Crystal	Space group	Theory	Mixing enthalpy with respect to Cmc21 Cu$_2$SiS$_3$ and Cmc21 Cu$_2$SnS$_3$ [meV atom⁻¹]
SnCu$_4$SiS$_6$	Cm	HSE06	4.964